{"formula": "SnGe3Te4", "sg": "R3m", "xc": "r²SCAN+rVV10", "magnetization M [μ_B/atom]": 0.00}
{"formula": "Bi2Te2O7", "sg": "C2/m", "xc": "HSE06 hybrid DFT", "mean atomic volume [A^3/atom]": 17.6}